Calculated properties

Q: What does r2SCAN with semicore states give for a Zn atom (bonded to 4 O at 1.91 to 2.16 Å) in non-crystalline InGaZnO₄ formed by cooling at 270 kelvin per picosecond (defect-free, melt-quenched sample 5) (remark: such values missed their lab check; a learned potential made the glass)?
A: The ⁶⁷Zn NMR quadrupolar coupling parameter C_Q is 19.3 MHz.

Task: estimate the LAK on r2SCAN geometries result for a Zn atom (bonded to 4 O; 3.07 Å from the defect) at an O vacancy holding two H (charge 0; as two H on metals; the missing O was bonded to 1 In and 3 Zn; nearest metals Zn at 2.0 Å, Zn at 2.1 Å, In at 2.4 Å, Zn at 2.6 Å and Zn at 2.6 Å) in amorphous indium zinc oxide with an atomic In:Zn ratio of 1:5 (remark: such values missed their lab check; a learned potential made the glass).
Answer: ⁶⁷Zn NMR quadrupolar coupling parameter C_Q 20.8 MHz

Q: What does r²SCAN give for a Zn atom (bonded to 4 O; 3.78 Å from the defect) at an O vacancy holding one H (charge -1; as H on metal; the missing O was bonded to 2 Ga and 2 Zn; nearest metals Ga at 1.3 Å, Zn at 1.8 Å, Zn at 2.1 Å, Zn at 3.2 Å and Zn at 3.4 Å) in amorphous gallium zinc oxide with an atomic Ga:Zn ratio of 1:1 (remark: such values missed their lab check; a learned potential made the glass; metals trap two of the electrons, and in HSE06 such forms are almost never as stable as charge +1)?
A: The ⁶⁷Zn NMR quadrupolar coupling parameter C_Q is 17.0 MHz and the EFG asymmetry parameter η is 0.70.

Task: estimate the r²SCAN result for a Zn atom (bonded to 4 O; 3.74 Å from the defect) at an O vacancy holding one H (charge -1; as H on metal; the missing O was bonded to 1 In and 3 Zn; nearest metals Zn at 1.5 Å, Zn at 1.8 Å, In at 2.0 Å, Zn at 2.5 Å and Zn at 3.1 Å) in amorphous indium zinc oxide with an atomic In:Zn ratio of 1:3 (remark: such values missed their lab check; a learned potential made the glass; it may ionize in a larger cell; metals trap two of the electrons, and in HSE06 such forms are almost never as stable as charge +1).
Answer: ⁶⁷Zn NMR quadrupolar coupling parameter C_Q -22.2 MHz and EFG asymmetry parameter η 0.78

Task: estimate the LAK on r2SCAN geometries result for a Zn atom (bonded to 4 O; 3.06 Å from the defect) at an O vacancy holding two H (charge +2; as one H on metal and a hydroxyl; the missing O was bonded to 4 In; nearest metals In at 1.9 Å, In at 2.2 Å, In at 2.3 Å, In at 2.3 Å and Zn at 3.5 Å) in amorphous indium zinc oxide with an atomic In:Zn ratio of 1:1 (remark: such values missed their lab check; a learned potential made the glass).
Answer: ⁶⁷Zn NMR quadrupolar coupling parameter C_Q -24.4 MHz

Q: What does r2SCAN with semicore states give for a Zn atom (bonded to 4 O at 1.86 to 2.11 Å) in amorphous In-Ga-Zn oxide (In:Ga:Zn = 1:3:6) (defect-free, quenched sample 1) (remark: such values missed their lab check; a learned potential made the glass)?
A: The ⁶⁷Zn NMR quadrupolar coupling parameter C_Q is 27.8 MHz.

Task: estimate the HSE06 on r2SCAN geometries result for a Zn atom (bonded to 3 O and 1 H; to 4 O without the defect; 1.67 Å from the defect) at an O vacancy holding one H (charge -1; as H on metal; the missing O was bonded to 1 In and 2 Zn; nearest metals Zn at 1.9 Å, Zn at 2.3 Å, Zn at 2.9 Å, In at 2.9 Å and Zn at 3.3 Å) in amorphous In-Ga-Zn oxide (In:Ga:Zn = 1:1:2) (remark: such values missed their lab check; a learned potential made the glass; it may ionize in a larger cell; metals trap two of the electrons, and in HSE06 such forms are almost never as stable as charge +1; includes a lasting rearrangement of the glass).
Answer: ⁶⁷Zn NMR quadrupolar coupling parameter C_Q 18.1 MHz

Q: What does HSE06 on r2SCAN geometries give for a Zn atom (bonded to 4 O; 3.38 Å from the defect) at interstitial H (charge -1; as a hydroxyl; nearest metals Ga at 2.3 Å, Zn at 2.3 Å, Zn at 2.4 Å, Zn at 2.6 Å and Zn at 2.7 Å) in amorphous gallium zinc oxide with an atomic Ga:Zn ratio of 1:2 (remark: such values missed their lab check; a learned potential made the glass; metals trap two of the electrons, and in HSE06 such forms are almost never as stable as charge +1; includes a lasting rearrangement of the glass)?
A: The ⁶⁷Zn NMR quadrupolar coupling parameter C_Q is -20.5 MHz.

Task: estimate the LAK on r2SCAN geometries result for a Zn atom (bonded to 4 O at 1.90 to 2.04 Å) in amorphous phase of In-Ga-Zn-O with 2:1:1 cation stoichiometry (defect-free, melt-quenched sample 2) (remark: such values missed their lab check; a learned potential made the glass).
Answer: ⁶⁷Zn NMR quadrupolar coupling parameter C_Q 18.5 MHz

Task: estimate the r2SCAN with semicore states result for a Zn atom (bonded to 5 O at 2.01 to 2.10 Å) in amorphous In-Ga-Zn oxide (In:Ga:Zn = 1:2:1) (defect-free, quenched sample 3) (remark: such values missed their lab check; a learned potential made the glass).
Answer: ⁶⁷Zn NMR quadrupolar coupling parameter C_Q 17.8 MHz

Task: estimate the LAK on r2SCAN geometries result for a Zn atom (bonded to 5 O; 2.79 Å from the defect) at interstitial H (charge -1; as a hydroxyl; nearest metals In at 2.6 Å, Zn at 2.7 Å, In at 2.7 Å, In at 2.7 Å and Zn at 2.8 Å) in amorphous indium zinc oxide with an atomic In:Zn ratio of 2:1 (remark: such values missed their lab check; a learned potential made the glass; it may ionize in a larger cell; metals trap two of the electrons, and in HSE06 such forms are almost never as stable as charge +1).
Answer: ⁶⁷Zn NMR quadrupolar coupling parameter C_Q 4.6 MHz

Task: estimate the LAK on r2SCAN geometries result for a Zn atom (neighbours O at 1.93, 2.04 and 2.08 Å; H at 1.58 Å; nearest metal Ga at 2.92 Å; 1.58 Å from the defect) at an O vacancy holding one H (charge -1; as H on metal; the missing O was bonded to 2 Ga and 1 Zn; nearest metals Zn at 1.9 Å, Ga at 2.0 Å, Ga at 2.7 Å, Ga at 3.2 Å and In at 3.4 Å) in amorphous phase of In-Ga-Zn-O with 1:3:2 cation stoichiometry (remark: such values missed their lab check; a learned potential made the glass; metals trap two of the electrons, and in HSE06 such forms are almost never as stable as charge +1).
Answer: ⁶⁷Zn NMR quadrupolar coupling parameter C_Q 27.1 MHz and EFG asymmetry parameter η 0.73

Task: estimate the HSE06 on r2SCAN geometries result for a Zn atom (bonded to 4 O; 3.52 Å from the defect) at an O vacancy holding one H (charge -1; as H on metal; the missing O was bonded to 1 Ga and 3 Zn; nearest metals Zn at 1.4 Å, Zn at 1.9 Å, Zn at 2.0 Å, Ga at 2.3 Å and Zn at 3.3 Å) in amorphous gallium zinc oxide with an atomic Ga:Zn ratio of 1:5 (remark: such values missed their lab check; a learned potential made the glass; it may ionize in a larger cell; metals trap two of the electrons, and in HSE06 such forms are almost never as stable as charge +1).
Answer: ⁶⁷Zn NMR quadrupolar coupling parameter C_Q 12.3 MHz

Q: What does HSE06 on r2SCAN geometries give for a Zn atom (bonded to 4 O; 3.82 Å from the defect) at interstitial H (charge -1; as H on metal; nearest metals Zn at 1.6 Å, In at 2.0 Å, Zn at 3.0 Å, Ga at 3.1 Å and Zn at 3.2 Å) in amorphous phase of In-Ga-Zn-O with 5:1:6 cation stoichiometry (remark: such values missed their lab check; a learned potential made the glass; usually not the lowest form at this charge; the sign means little, as η is near 1)?
A: The ⁶⁷Zn NMR quadrupolar coupling parameter C_Q is -12.7 MHz.

Q: What does r²SCAN give for a Zn atom (bonded to 4 O; 2.65 Å from the defect) at interstitial H (charge +1; as a hydroxyl; nearest metals Zn at 2.4 Å, Zn at 2.6 Å, Zn at 2.6 Å, Zn at 2.6 Å and Zn at 2.7 Å) in amorphous In-Zn oxide (In:Zn = 1:2) (remark: such values missed their lab check; a learned potential made the glass; the structure isn't a minimum in HSE06)?
A: The ⁶⁷Zn NMR quadrupolar coupling parameter C_Q is -9.9 MHz and the EFG asymmetry parameter η is 0.78.

Q: What does HSE06 on r2SCAN geometries give for a Zn atom (neighbours O at 1.89, 1.93, 1.95 and 2.08 Å; nearest metal Zn at 3.10 Å; 2.47 Å from the defect) at interstitial H (charge +1; as a hydroxyl; nearest metals Zn at 2.5 Å, Zn at 2.6 Å, Ga at 2.7 Å, In at 2.7 Å and In at 2.9 Å) in amorphous In-Ga-Zn oxide (In:Ga:Zn = 2:2:1) (remark: such values missed their lab check; a learned potential made the glass)?
A: The ⁶⁷Zn NMR quadrupolar coupling parameter C_Q is -23.1 MHz and the EFG asymmetry parameter η is 0.81.

Q: What does HSE06 on r2SCAN geometries give for a Zn atom (bonded to 4 O at 1.91 to 2.04 Å) in amorphous phase of In-Ga-Zn-O with 4:2:3 cation stoichiometry (defect-free, melt-quenched sample 2) (remark: such values missed their lab check; a learned potential made the glass)?
A: The ⁶⁷Zn NMR quadrupolar coupling parameter C_Q is -19.9 MHz.

Task: estimate the r²SCAN result for a Zn atom (bonded to 4 O at 1.97 to 2.04 Å) in amorphous phase of In-Ga-Zn-O with 1:1:4 cation stoichiometry (defect-free, melt-quenched sample 2) (remark: such values missed their lab check; a learned potential made the glass).
Answer: ⁶⁷Zn NMR quadrupolar coupling parameter C_Q 11.7 MHz and EFG asymmetry parameter η 0.71

Q: What does r²SCAN give for a Zn atom (bonded to 4 O; 4.00 Å from the defect) at an O vacancy (charge +2; the missing O was bonded to 2 In and 1 Zn; nearest metals In at 2.1 Å, In at 2.4 Å, Zn at 2.7 Å, Ga at 3.1 Å and Zn at 3.4 Å) in amorphous phase of In-Ga-Zn-O with 2:1:2 cation stoichiometry (remark: such values missed their lab check; a learned potential made the glass)?
A: The ⁶⁷Zn NMR quadrupolar coupling parameter C_Q is 27.1 MHz and the EFG asymmetry parameter η is 0.52.

Q: What does LAK on r2SCAN geometries give for a Zn atom (bonded to 4 O at 1.89 to 2.04 Å) in amorphous phase of In-Ga-Zn-O with 10:1:1 cation stoichiometry (defect-free, melt-quenched sample 4) (remark: such values missed their lab check; a learned potential made the glass)?
A: The ⁶⁷Zn NMR quadrupolar coupling parameter C_Q is -19.1 MHz.

Q: What does HSE06 on r2SCAN geometries give for a Zn atom (bonded to 5 O; 3.14 Å from the defect) at an O vacancy holding one H (charge +1; as H on metal; the missing O was bonded to 2 In and 2 Zn; nearest metals Zn at 2.0 Å, In at 2.1 Å, In at 2.4 Å, Zn at 2.6 Å and Zn at 3.1 Å) in amorphous In-Ga-Zn oxide (In:Ga:Zn = 3:1:1) (remark: such values missed their lab check; a learned potential made the glass)?
A: The ⁶⁷Zn NMR quadrupolar coupling parameter C_Q is -29.4 MHz.

Task: estimate the HSE06 on r2SCAN geometries result for a Zn atom (neighbours O at 1.86, 1.86 and 2.01 Å; nearest metal In at 3.02 Å; 2.51 Å from the defect) at an O vacancy (charge +2; the missing O was bonded to 3 In and 1 Zn; nearest metals In at 2.4 Å, In at 2.4 Å, In at 2.5 Å, Zn at 2.5 Å and Zn at 3.2 Å) in amorphous phase of In-Ga-Zn-O with 4:1:1 cation stoichiometry (remark: such values missed their lab check; a learned potential made the glass).
Answer: ⁶⁷Zn NMR quadrupolar coupling parameter C_Q 49.1 MHz and EFG asymmetry parameter η 0.76

Q: What does LAK on r2SCAN geometries give for a Zn atom (bonded to 5 O; 2.57 Å from the defect) at interstitial H (charge -1; as a hydroxyl; nearest metals Zn at 2.5 Å, Zn at 2.5 Å, Zn at 2.6 Å, In at 2.7 Å and In at 2.7 Å) in amorphous phase of In-Ga-Zn-O with 2:1:3 cation stoichiometry (remark: such values missed their lab check; a learned potential made the glass; metals trap two of the electrons, and in HSE06 such forms are almost never as stable as charge +1; includes a lasting rearrangement of the glass)?
A: The ⁶⁷Zn NMR quadrupolar coupling parameter C_Q is -29.3 MHz.